Simulation summary

(001) orthorhombic TiTa$_5$W$_6$ surface (space group Immm, no. 71), 20.3 Å thick layer | DFT (PBEsol) | E$_{surf}$: 3.08 J m-2
(110) cubic Cs$_2$GeBr$_6$ surface (space group Fm$\bar{3}$m, no. 225), 3.8 Å thick layer | DFT (PBEsol) | E$_{surf}$: 0.12 J m-2